| formula | system | functional | remark | result |
|---|---|---|---|---|
| acetylacetone (enol) adsorbed on hydroxylated monoclinic ZrO2(-111), with 4.5 bridging OH per nm² | coverage 0.75 × 10¹⁴ cm⁻², molecular state | r2SCAN+rVV10 | not checked against measurements; at best metastable, as a reacted form is lower in r2SCAN+rVV10; a bond of the surface opens | energy of adsorption, negative when adsorption is favorable -1.29 eV |
| (allyl)(cyclopentadienyl)palladium adsorbed on hydroxylated α-Al2O3(0001), with 15.3 bridging OH per nm² | coverage 0.73 per nm², intact | ωB97M-V//r2SCAN+rVV10 | not checked against measurements | energy of adsorption, negative when adsorption is favorable -0.92 eV |
| GeH4 adsorbed on α-cristobalite SiO2(101) with 4.9 Si-CH3 per nm² | coverage 0.61 × 10¹⁴ cm⁻², molecular state | HSE06-D3//r2SCAN+rVV10 | not checked against measurements | energy of adsorption, negative when adsorption is favorable -0.23 eV |
| pyridine adsorbed on Si(110), with one H on each top Si atom | coverage 0.80 per nm², intact | r2SCAN+rVV10 | not checked against measurements | energy of adsorption, negative when adsorption is favorable -0.36 eV |
| H2 adsorbed on Ru(0001) precovered with 5.9 I per nm² | 1.02 nm² cell | r2SCAN+rVV10//rev-vdW-DF2 | the same calculation in rev-vdW-DF2 missed its lab check on clean surfaces | E_ad (negative = bound) -0.67 eV |
| MoH2(EtCp)2 adsorbed on Mo(110) | - | rev-vdW-DF2 | this method missed its lab check | E_ad (negative = bound) -4.77 eV; formation energy relative to Mo(s), CH4(g) and H2(g) 9.20 eV |
| GaMe3 adsorbed on fluorinated monoclinic HfO2(001), with 7.6 bridging F per nm² | coverage 0.95 per nm², intact | ωB97M-V//r2SCAN+rVV10 | not checked against measurements; one of several forms of this termination; the surface is metastable, as it has a lower form | energy of adsorption, negative when adsorption is favorable -1.15 eV |
| dicobalt hexacarbonyl tert-butylacetylene adsorbed on Ir(111), with a quarter layer of O in fcc hollows (2×2) | coverage 0.98 × 10¹⁴ cm⁻², molecular state | r2SCAN+rVV10 | not checked against measurements; at best metastable, as a reacted form is lower in r2SCAN+rVV10 | energy of adsorption, negative when adsorption is favorable -1.56 eV |
| Co(EtCp)2 adsorbed on Co(0001) | - | rev-vdW-DF2 | this method missed its lab check | E_ad (negative = bound) -1.83 eV; formation energy relative to Co(s), CH4(g) and H2(g) 12.71 eV |
| Mo(CO)6 adsorbed on amorphous Si3N4 (NH2: 4.3 nm⁻², NH: 4.3 nm⁻²) | coverage 0.86 × 10¹⁴ cm⁻², molecular state | ωB97M-V//r2SCAN+rVV10 | not checked against measurements; one small patch, and a learned potential made the glass; the surface is metastable, as it has a lower form; at best metastable, as a reacted form is lower in r2SCAN+rVV10 | energy of adsorption, negative when adsorption is favorable -0.60 eV |
| HCl adsorption on Ge(100)-2×1 with a single Cl on each atom of every dimer | coverage 0.78 × 10¹⁴ cm⁻², molecular state | RPA+rSE@PBEsol//r2SCAN+rVV10 | not checked against measurements | energy of adsorption, negative when adsorption is favorable -0.16 eV |
| H2O2* on rutile TiO2(110) fluorinated with 5.2 on-top and 5.2 bridging F per nm² | coverage 0.87 × 10¹⁴ cm⁻², molecular state | r2SCAN+rVV10 | not checked against measurements; depends on the slab's thickness; the surface is metastable, as it has a lower form | energy of adsorption, negative when adsorption is favorable -0.52 eV |
| adsorbed CH3CHCH2 on silicon-terminated MoSi2(10-11) (hexagonal polymorph) | - | optB88-vdW//rev-vdW-DF2 | the same calculation in rev-vdW-DF2 missed its lab check | E_ad (negative = bound) -1.37 eV; formation energy relative to CH4(g) and H2(g) 1.43 eV |
| NiCp2 adsorbed on Ni/Si-terminated NiSi(111) precovered with 2.6 H per nm² | 1.54 nm² cell | RPBE//rev-vdW-DF2 | the same calculation in rev-vdW-DF2 missed its lab check on clean surfaces | E_ad (negative = bound) -0.24 eV; adsorption energy difference from the bare surface (positive if weaker) 0.43 eV |